Calculated properties

When substitutional Si_Hf in a Mo(110)/m-HfO2(010)/Mo(110) stack with 5.6 excess O atoms per nm² (10.6 Å from the electrode's outer plane at interface 2, in the monoclinic HfO2, at a site bonded to 7 O, 9.4×10¹³ per cm²) is calculated with HSE06 hybrid DFT (remark: one site in one model), the charge state of the defect when the electrode sets the Fermi level is 0.00 e, the defect-induced gain in Bader electrons of the electrode is 0.01, the Si–O bond length, the shortest bond of the Si atom is 1.640 Å and the charge state of the Si atom by Bader charge partitioning is 3.27 e.